Task: estimate the HSE06 ΔSCF on r2SCAN+rVV10 geometries result for a Cl atom (bonded to Mo; one of 2 alike) of intact adsorbed MoO2Cl2 on zinc-blende ZnS(110), with one H2S for each top Zn, a third of them split into SH and H (coverage 0.82 per nm²) (remark: its lab check passed, but had no case like this; the surface is metastable, as it has a lower form).
Answer: Cl 2p3/2 BE (vs. E_vac of the adsorbate-free surface, one-point calibration to experiment) 203.55 eV

Q: What does PBEsol ΔSCF on r2SCAN+rVV10 geometries give for a Cl atom (in Cl5Si2; bonded to Si; one of 5 alike) of reacted Si2Cl6 (split into Cl5Si2 (on O) and Cl (on Zn)) on hydroxylated wurtzite ZnO(0001) with a bridging OH density of 5.6 × 10¹⁴ cm⁻² (0.92 nm⁻² coverage) (remark: its lab check passed, but had no case like this; the slab has an unscreened polarization field; the slab's own field lowers the top's lines by roughly 0.2 eV against the substrate's; other products may be lower)?
A: The Cl 2p3/2 BE (vs. E_vac of the adsorbate-free surface, one-point calibration to experiment) is 203.83 eV.

Q: What does PBEsol ΔSCF on r2SCAN+rVV10 geometries give for a Cl atom (in Cl3Si; bonded to Si; Cl-Si 2.02 Å) of the adsorbed product of the step Si2Cl6 → SiCl3* + SiCl3* (SiCl3 = trichlorosilyl) on (2×2)-O/Ru(0001) (0.25 ML, hcp hollow) (0.99 nm⁻² coverage) (remark: its lab check passed, but had no case like this; the product may have lower forms)?
A: The BE(Cl 2p3/2) relative to the Fermi edge with single-line experimental calibration is 200.09 eV.

Q: What does r2SCAN ΔSCF on r2SCAN+rVV10 geometries give for a Cl atom (in Cl2Ge; bonded to Ge, and to Ge of the surface; one of 2 alike) of reacted GeCl4 (split into Cl2Ge (on Ge) and 2 × Cl (on Ge)) on clean Ge(100)-p(2×2) with buckled dimers (0.78 nm⁻² coverage) (remark: its lab check passed, but had no case like this; other products may be lower)?
A: The Cl 2p3/2 BE (vs. E_vac of the adsorbate-free surface, one-point calibration to experiment) is 203.78 eV.

Q: What does r2SCAN ΔSCF on r2SCAN+rVV10 geometries give for a Cl atom (in Cl2H2O2V; bonded to V) of the adsorbed product of the step O-VOCl2* + H2O → O-VCl2(OH)2* (earlier: VOCl3 binds at O-H and loses Cl as HCl) on α-cristobalite SiO2(101) with 4.9 single silanols per nm² (coverage 0.61 per nm²) (remark: its lab check passed, but had no case like this; the product may have lower forms)?
A: The Cl 2p3/2 BE (vs. E_vac of the adsorbate-free surface, one-point calibration to experiment) is 205.19 eV.

Q: What does r2SCAN ΔSCF on r2SCAN+rVV10 geometries give for a Cl atom (bonded to Ga; accepting an H bond from O; one of 2 alike) of intact adsorbed GaCl3 on amorphous HfO2 bearing 6.7 OH groups per square nanometer (0.84 nm⁻² coverage) (remark: its lab check passed, but had no case like this; one small patch, and a learned potential made the glass; a bond of the surface opens)?
A: The Cl 2p3/2 BE (vs. E_vac of the adsorbate-free surface, one-point calibration to experiment) is 204.06 eV.

Q: What does HSE06 ΔSCF on r2SCAN+rVV10 geometries give for a Cl atom (bonded to Si of the surface; one of 2 alike) of reacted MoCl5 (split into Cl3Mo (on Si) and 2 × Cl (on Si)) on clean Si(100)-p(2×2) with buckled dimers (0.85 nm⁻² coverage) (remark: its lab check passed, but had no case like this; other products may be lower)?
A: The Cl 2p3/2 BE (vs. E_vac of the adsorbate-free surface, one-point calibration to experiment) is 203.97 eV.

Q: What does PBEsol ΔSCF on r2SCAN+rVV10 geometries give for a Cl atom (bonded to B, and to Cu of the surface; one of 2 alike) of intact adsorbed BCl3 on bare Cu(100) surface (0.99 nm⁻² coverage) (remark: its lab check passed, but had no case like this)?
A: The BE(Cl 2p3/2) relative to the Fermi edge with single-line experimental calibration is 199.22 eV.